Crystal, Symmetry, Method, Remark, Result
AgScF4, R-3m, LDA (VWN), doubtful, hole eff. mass (directional harmonic avg.) 4.499 m0
BaScV2O6, P-1, PBE+U, -, largest on-site spin moment 1.850 μ_B